{"formula": "Nb diffusion along the Σ7 (321)[-111] symmetric tilt grain boundary in bcc Mo", "xc": "RPBE", "remark": "the same calculation in r2SCAN missed its lab check", "E_m of the substitutional Nb–Mo vacancy pair along [-111] [eV]": 1.73, "E_m of the substitutional Nb–Mo vacancy pair along [1-45] [eV]": 2.05, "E_m(Nb_i) along [-111], interstitial or interstitialcy [eV]": 1.38}